DFT results

According to revTPSS, Cd$_2$HgMgS$_4$ in No. 121 (+1.6% uniaxial strain along [100]) has a calculated bandgap of 1.3 eV. At the DFT (r2SCAN) level, Ca$_3$N$_3$V in No. 63 (remark: doubtful: it includes the strain energy of another functional's geometry) shows an enthalpy of formation of -1.3 eV per atom. According to DFT (PBEsol), Au$_4$CuGa$_2$Mn in No. 123 (remark: not the ground state; doubtful) has a magnetocrystalline anisotropy K per atom (K > 0 for an easy axis) of 0.049 meV atom⁻¹ and a volumetric magnetocrystalline anisotropy K$_{mc}$ (positive for easy axis, negative for easy plane) of 0.504 MJ/m³. At the WC level, GaRh$_6$Ti in No. 123 shows an average DOS within approximately ±0.2 eV of the Fermi level of 0.855 states/eV per atom. At the TPSS level, beta-oxygen in No. 166 (at 1 GPa) shows a calculated bandgap of 1.6 eV. At the SevenNet-0 (machine-learned potential) level, full-Heusler Co$_2$GeMn (+1% biaxial strain in the (111) plane) shows a volume of 12 Å³ per atom. According to DFT (r2SCAN), Mo11Cr in Cmmm has a volume of 15 Å³ per atom. According to r2SCAN+SOC, AlTaW$_6$ in No. 166 has a volume of 16 Å³ per atom. According to r2SCAN+D3(BJ), P (phosphorus) in No. 205 (at 3 GPa) has a crystallographic density D$_x$ of 3.757 g/cm^3, an average nearest-neighbor distance of 2.392 Å, a shortest center-to-vertex distance in the P coordination polyhedron of 2.392 Å, a longest P bond length in the first coordination shell of 2.392 Å and a change in cell volume of -60.90 %. Experiment gives P (yellow (white) phosphorus, I-43m) at ambient pressure a density of 1.82 g/cm³ (293 K). According to DFT (PBEsol), Pd3Co in P63/mmc (+0.75% biaxial strain in the (0001) plane) has a volume of 14 Å³ per atom. According to DFT (PBEsol), Cd$_3$MgSeTe$_3$ in No. 38 has an enthalpy of formation of -0.5 eV per atom. According to DFT (r2SCAN), ordered Cs$_{0.5}$K$_{1.5}$S in No. 72 has an enthalpy of formation of -1.2 eV per atom. According to OFR2, Rh2Co3 in I4/mmm (at 6 GPa) has a net magnetic moment μ of 1.1 μB per atom. According to PET-MAD-S 1.6 (machine-learned potential), GaNiW$_6$ in No. 200 (+1.2% biaxial strain in the (110) plane) has an energy relative to the unstrained structure of 5.271 meV atom⁻¹ and an average in-plane stress (tensile positive) of 4.666 GPa. According to DFT (r2SCAN), GeP2 in Pa-3 has an average DOS within approximately ±0.4 eV of the Fermi level of 0.223 states/eV per atom, a G$_{VRH}$ of 57.30 GPa, an E$_{VRH}$ of 140.3 GPa, an elastic constant C$_{11}$ of 144.1 GPa, an elastic constant C$_{12}$ of 55.22 GPa and an elastic constant C$_{44}$ of 67.95 GPa. According to DFT (r2SCAN), Ge$_2$NbSi$_4$Ta$_2$ in No. 42 has a crystallographic density D$_x$ of 8.709 g/cm^3, an average nearest-neighbor distance of 2.688 Å, a cell length a of 4.685 Å, a unit-cell parameter b of 8.256 Å, a cell parameter along the c axis of 14.05 Å and a mean bond length between the Ta site and its 10 nearest neighbours of 2.725 Å. According to hybrid DFT (HSE06), Al$_2$Mo$_2$Ti in No. 127 (-1.2% biaxial strain in the (110) plane) has a volume of 15 Å³ per atom. According to PET-MAD-S 1.6 (machine-learned potential), CdHgZn2S4 in I-42m (+2% uniaxial strain along [001], other dimensions held) has an energy relative to the unstrained structure of 2.496 meV atom⁻¹ and a uniaxial stress (tension positive) of 1.744 GPa. According to PBEsol+DMFT, AlB$_4$Ti in No. 191 (-3% biaxial strain in the (11-20) plane) has a largest paramagnetic-state d-shell local moment at long times of 0.068 Bohr magnetons, a maximum short-time (τ = 0) d-shell moment of 1.558 Bohr magnetons and a quasiparticle mass renormalization of 1.058. At the DFT (r2SCAN) level, RhSi$_2$V$_5$ in No. 115 shows an enthalpy of formation of -0.6 eV per atom. At the hybrid DFT (HSE06) level, B$_4$Cu$_4$SSe$_6$Te in No. 1 shows a crystallographic density D$_x$ of 5.640 g/cm^3, an average nearest-neighbor distance of 2.132 Å, a cell length a of 5.284 Å, a unit-cell parameter b of 6.061 Å and a cell parameter along the c axis of 9.825 Å. According to DFT (r2SCAN), GaPdSn in No. 160 has a volume of 19 Å³ per atom. At the DFT (PBEsol) level, Cu$_4$IrNi$_5$ in No. 123 shows an average DOS within approximately ±0.2 eV of the Fermi level of 1.386 states/eV per atom. At the r2SCAN+D3(BJ) level, Al$_5$Rh$_2$Ti in No. 8 shows an average DOS within approximately ±0.2 eV of the Fermi level of 0.472 states/eV per atom.